Simulation summary

| formula | space group | method | result |
|---|---|---|---|
| trigonal Cd₃Te₂S | P3m1, no. 156 | r2SCAN + spin-orbit coupling | valence spin splitting 0.00 meV; conduction spin splitting 0.00 meV; conduction spin splitting coefficient α 0.34 eV Å |
| cubic RbMg₄Mn₆O₁₅ | Im3̄m, no. 229 | r2SCAN meta-GGA | mean spins with what they induce (Mn) 3.49 μB |
| tetragonal SrAuGe₃ | I4mm, no. 107 | r2SCAN meta-GGA | resistivity times mean free path along worst axis 59.9 ×10⁻¹⁶ Ω m² |
| NH4VP2O7 | P21/c | r2SCAN+U | elastic constant (C44) 33.6 GPa; elastic constant (C55) 31.6 GPa; elastic constant (C66) 65.0 GPa; elastic constant (C15) 13.9 GPa; elastic constant (C25) 11.4 GPa; elastic constant (C35) 3.4 GPa |
| monoclinic In₃Ga₂Bi₂ | C2/m, no. 12 | r2SCAN+rVV10 | bulk modulus 38 GPa |
| Y2PtAg | Fm-3m | r2SCAN meta-GGA | nearest neighbours (Y–Ag) 3.07 Å; nearest neighbours (Y–Pt) 3.07 Å |
| triclinic La₈RuAu₂C | P1̄, no. 2 | r2SCAN meta-GGA | electrons per atom (filled shells, La 5d) 2.1; band centre from the Fermi level (filled shells, La 5d) -1.51 eV; electrons per atom (filled shells, La 4f) 0.2; band centre from the Fermi level (filled shells, La 4f) -1.45 eV; electrons per atom (filled shells, Ru 4d) 7.4; band centre from the Fermi level (filled shells, Ru 4d) -2.30 eV |
| hexagonal hafnium disulfide | P6₃/mmc, no. 194 | r2SCAN+rVV10 | mean Bader charge (Hf) 2.24 e; mean Bader charge (S) -1.12 e |
| monoclinic K₂WF₆ | C2/m, no. 12 | HSE06 hybrid DFT | calculated least direct gap 2.16 eV |
| cubic EuHg | Pm3̄m, no. 221 | r2SCAN meta-GGA | shear modulus 22.4 GPa; Young's modulus 57.0 GPa; Poisson ratio 0.27; density 10.2 g/cm³; hydrostatic bulk modulus 41.5 GPa; universal anisotropy index 0.36 |
| Ba2CrF6 | P21/c | r2SCAN+U shifted to the HSE06 gap | refractive index at 589 nm (at 29° from a) 1.50; refractive index at 589 nm (along b) 1.53; refractive index at 589 nm (at 60° from c) 1.53 |
| monoclinic Ag₂TeS₃ | C2/c, no. 15 | r2SCAN meta-GGA | electrons per atom (filled shells, Ag 4d) 9.8; band centre from the Fermi level (filled shells, Ag 4d) -3.70 eV; electrons per atom (filled shells, Te 5s) 1.9; band centre from the Fermi level (filled shells, Te 5s) -12.34 eV; electrons per atom (filled shells, Te 5p) 3.2; electrons per atom (filled shells, S 3p) 4.7 |